Computed values

Crystal & Space group & Case & Theory & Result \\
\hline
CuH4GaO4 & P2/m & - & PBE+D3(BJ) & volume 8 Å³/atom \\
MnFePtNi & Pmmm & -1.5% uniaxial strain along [100] & TPSS & net magnetic moment 1.9 μB/atom \\